DFT results

| Crystal | Symmetry | Case | Method | Remark | Result |
|---|---|---|---|---|---|
| MnCo2Sn | P4/mmm | - | PBEsol+DMFT | - | largest lasting moment of a d shell in the paramagnet 3.525 μB; largest instantaneous moment of a d shell 3.677 μB |
| gold manganese rhodium sulfide (Au2MnRhS4) | No. 13 | (2+2) SL | PBEsol+DMFT | - | largest lasting moment of a d shell in the paramagnet 2.481 μB; largest instantaneous moment of a d shell 2.821 μB |
| intermetallic Fe4Pt6CoNi | No. 123 | (2+2) SL | PBEsol+DMFT | - | largest lasting moment of a d shell in the paramagnet 2.680 μB; largest instantaneous moment of a d shell 2.886 μB |
| Fe2CuCo2NiCd2 | P-4m2 | - | PBEsol+DMFT | - | largest lasting moment of a d shell in the paramagnet 2.420 μB; largest instantaneous moment of a d shell 2.634 μB |
| Mo3MnInSnC2 | No. 156 | (1+1) SL | PBEsol+DMFT | - | largest lasting moment of a d shell in the paramagnet 0.823 μB; largest instantaneous moment of a d shell 2.096 μB; mass enhancement of the quasiparticles 1.460 |
| FePtCo2Mn4Pd4 | No. 1 | (2+2) SL | PBEsol+DMFT | not the ground state | largest lasting moment of a d shell in the paramagnet 3.773 μB; largest instantaneous moment of a d shell 3.892 μB |
| intermetallic CrFeIr6 | No. 51 | (2+2) SL | PBEsol+DMFT | not the ground state | largest lasting moment of a d shell in the paramagnet 1.368 μB; largest instantaneous moment of a d shell 2.219 μB; mass enhancement of the quasiparticles 1.661 |
| MnP-type PdSi | Pnma | - | PBEsol+DMFT | - | largest lasting moment of a d shell in the paramagnet 0.000 μB; largest instantaneous moment of a d shell 0.779 μB; mass enhancement of the quasiparticles 1.012 |
| Pt2Pd2Fe3Co3 | Pmm2 | 1 + 1 superlattice | PBEsol+DMFT | - | largest lasting moment of a d shell in the paramagnet 2.505 μB; largest instantaneous moment of a d shell 2.761 μB |
| YNiCuZn | R3m | - | PBEsol+DMFT | - | largest lasting moment of a d shell in the paramagnet 0.048 μB; largest instantaneous moment of a d shell 0.944 μB; mass enhancement of the quasiparticles 1.092 |
| intermetallic ScTiAu2 | No. 25 | (1+1) SL | PBEsol+DMFT | - | largest lasting moment of a d shell in the paramagnet 0.584 μB; largest instantaneous moment of a d shell 1.747 μB; mass enhancement of the quasiparticles 1.411 |
| Cr3Si-type trimolybdenum silicide | - | - | PBEsol+DMFT | - | largest lasting moment of a d shell in the paramagnet 0.038 μB; largest instantaneous moment of a d shell 1.740 μB; mass enhancement of the quasiparticles 1.093 |
| barium cobalt rhodium arsenide (BaCoRhAs2) | No. 119 | - | PBEsol+DMFT | - | largest lasting moment of a d shell in the paramagnet 0.353 μB; largest instantaneous moment of a d shell 1.481 μB; mass enhancement of the quasiparticles 1.319 |
| L12 Ni3Mn | Pm-3m | - | PBEsol+DMFT | - | largest lasting moment of a d shell in the paramagnet 3.341 μB; largest instantaneous moment of a d shell 3.543 μB |
| Co4Rh | I4/m | - | PBEsol+DMFT | - | largest lasting moment of a d shell in the paramagnet 0.848 μB; largest instantaneous moment of a d shell 1.670 μB; mass enhancement of the quasiparticles 2.347 |
| Ta2Pd | I4/mcm | - | PBEsol+DMFT | - | largest lasting moment of a d shell in the paramagnet 0.013 μB; largest instantaneous moment of a d shell 0.891 μB; mass enhancement of the quasiparticles 1.005 |
| vanadium tungsten boride (VWB2) | No. 44 | - | PBEsol+DMFT | - | largest lasting moment of a d shell in the paramagnet 0.150 μB; largest instantaneous moment of a d shell 1.695 μB; mass enhancement of the quasiparticles 1.114 |
| intermetallic Hf4Pd | No. 139 | - | PBEsol+DMFT | - | largest lasting moment of a d shell in the paramagnet 0.020 μB; largest instantaneous moment of a d shell 0.795 μB; mass enhancement of the quasiparticles 1.003 |
| MnSnNi6 | P4/mmm | 2 + 2 superlattice | PBEsol+DMFT | - | largest lasting moment of a d shell in the paramagnet 3.385 μB; largest instantaneous moment of a d shell 3.579 μB |
| Ti2RuIr | Fm-3m | - | PBEsol+DMFT | - | largest lasting moment of a d shell in the paramagnet 0.159 μB; largest instantaneous moment of a d shell 1.572 μB; mass enhancement of the quasiparticles 1.147 |
| intermetallic Sc4CoZnGa2 | No. 166 | - | PBEsol+DMFT | - | largest lasting moment of a d shell in the paramagnet 0.616 μB; largest instantaneous moment of a d shell 1.555 μB; mass enhancement of the quasiparticles 1.494 |
| intermetallic CaRu2Ni3 | No. 191 | - | PBEsol+DMFT | - | largest lasting moment of a d shell in the paramagnet 0.356 μB; largest instantaneous moment of a d shell 1.546 μB; mass enhancement of the quasiparticles 1.755 |
| FeNiZn4CdAg | No. 47 | (1+1) SL | PBEsol+DMFT | - | largest lasting moment of a d shell in the paramagnet 1.721 μB; largest instantaneous moment of a d shell 2.149 μB; mass enhancement of the quasiparticles 4.001 |
| TaTiCo2 | P4/mmm | 1 + 1 superlattice | PBEsol+DMFT | - | largest lasting moment of a d shell in the paramagnet 0.547 μB; largest instantaneous moment of a d shell 1.617 μB; mass enhancement of the quasiparticles 1.740 |
| Mn2FeIr2CoAl2 | No. 115 | - | PBEsol+DMFT | - | largest lasting moment of a d shell in the paramagnet 3.395 μB; largest instantaneous moment of a d shell 3.597 μB |
| intermetallic TiFe2Al | No. 123 | - | PBEsol+DMFT | - | largest lasting moment of a d shell in the paramagnet 0.333 μB; largest instantaneous moment of a d shell 1.687 μB; mass enhancement of the quasiparticles 1.442 |
| CoNiAu2Cu2In2 | Pmmm | 2 + 2 superlattice | PBEsol+DMFT | not the ground state | largest lasting moment of a d shell in the paramagnet 0.820 μB; largest instantaneous moment of a d shell 1.552 μB; mass enhancement of the quasiparticles 1.883 |
| intermetallic ZrMnZn3Hg | No. 160 | - | PBEsol+DMFT | - | largest lasting moment of a d shell in the paramagnet 2.255 μB; largest instantaneous moment of a d shell 2.887 μB |
| intermetallic Cr2Ir2CoNi | No. 6 | (1+1) SL | PBEsol+DMFT | - | largest lasting moment of a d shell in the paramagnet 0.312 μB; largest instantaneous moment of a d shell 2.058 μB; mass enhancement of the quasiparticles 1.374 |
| TiNbCu4Al2 | P4/mmm | 2 + 2 superlattice | PBEsol+DMFT | - | largest lasting moment of a d shell in the paramagnet 0.463 μB; largest instantaneous moment of a d shell 1.764 μB; mass enhancement of the quasiparticles 1.292 |
| intermetallic MgVIrZn | No. 216 | - | PBEsol+DMFT | - | largest lasting moment of a d shell in the paramagnet 0.257 μB; largest instantaneous moment of a d shell 2.037 μB; mass enhancement of the quasiparticles 1.386 |
| Ni3GeTe2 | - | sheet, 2L, θ = 180°, Te atop Te | PBEsol+DMFT | - | largest lasting moment of a d shell in the paramagnet 0.085 μB; largest instantaneous moment of a d shell 0.990 μB; mass enhancement of the quasiparticles 1.245 |